monoclinic Na₂ZnSnSe₂S₂ (space group C2) by N12-SX (remark: doubtful: it includes the strain energy of another functional's geometry) => excess enthalpy over a mechanical mixture of I4̄2m Na₂ZnSnS₄ and I4̄2m Na₂ZnSnSe₄ 3.082 meV atom⁻¹